Calculated properties

* Tl3Pm2AcTe6 (C2/m): r²SCAN+rVV10 splitting of the top two valence bands 0.87 eV
* Re6Ba16O37 (C2/m): DFT (r2SCAN) splitting of the top two valence bands 0.10 eV
* RePbO4I (Pmn21): DFT (r2SCAN) splitting of the top two valence bands 0.00 eV
* C13H9ClFNO (Cc): r²SCAN+rVV10 splitting of the top two valence bands 0.00 eV
* C17H16ClNO (P21): r²SCAN+rVV10 splitting of the top two valence bands 0.00 eV
* C14H14AgClN4O6 (C2/c): r²SCAN+rVV10 splitting of the top two valence bands 0.00 eV
* NH6AsO4 (I-42d): DFT (r2SCAN) splitting of the top two valence bands 0.00 eV
* PtNaRbF6 (P312): DFT (r2SCAN) splitting of the top two valence bands 0.00 eV
* AgLiCs2Cl4 (P4mm): r²SCAN+rVV10 splitting of the top two valence bands 1.01 eV
* GaBaH4I (C2/m): DFT (r2SCAN) splitting of the top two valence bands 0.21 eV
* Ba2InGaO5 (Cmc21): DFT (r2SCAN) splitting of the top two valence bands 0.00 eV
* Nd4GaSbS9 (Aea2): DFT (r2SCAN) splitting of the top two valence bands 0.00 eV
* In4Sc2O9 (P-3c1): DFT (r2SCAN) splitting of the top two valence bands 0.00 eV
* SrCd2O3 (Immm): DFT (r2SCAN) splitting of the top two valence bands 0.01 eV
* FeNa4H6 (P4/mnc): DFT (r2SCAN) splitting of the top two valence bands 0.00 eV
* InRb2P2S7 (C2/m): r²SCAN+rVV10 splitting of the top two valence bands 0.05 eV
* InTlBrCl (R3m): r²SCAN+rVV10 splitting of the top two valence bands 2.06 eV
* PaSr2Tl3S6 (C2/m): r²SCAN+rVV10 splitting of the top two valence bands 0.46 eV
* δ-Er2S3 (P21/m): DFT (r2SCAN) splitting of the top two valence bands 0.12 eV
* SnY2Rb2S6 (C2/m): r²SCAN+rVV10 splitting of the top two valence bands 0.00 eV
* barite-type KClO4: DFT (r2SCAN) splitting of the top two valence bands 0.00 eV
* tetragonal TlSe (I4/mcm): r²SCAN+rVV10 splitting of the top two valence bands 1.03 eV
* K4Na2TeO6 (P21/c): DFT (r2SCAN) splitting of the top two valence bands 0.00 eV
* Na2AsS3 (C2/m): DFT (r2SCAN) splitting of the top two valence bands 0.11 eV
* DyLiS2 (R-3m): DFT (r2SCAN) splitting of the top two valence bands 0.06 eV
* BiLiCs2F6 (Fm-3m): DFT (r2SCAN) splitting of the top two valence bands 1.65 eV
* C10H10BiN11 (Cmc21): r²SCAN+rVV10 splitting of the top two valence bands 0.00 eV
* CaSc2O4 (Pnma): DFT (r2SCAN) splitting of the top two valence bands 0.00 eV
* CdAsO2F (P21/m): DFT (r2SCAN) splitting of the top two valence bands 1.23 eV
* C4H12AlF5N10 (Fdd2): r²SCAN+rVV10 splitting of the top two valence bands 0.00 eV
* CuTaO3 (Pnma): DFT (r2SCAN) splitting of the top two valence bands 0.00 eV
* BeK2Cs2As2 (R-3m): r²SCAN+rVV10 splitting of the top two valence bands 0.14 eV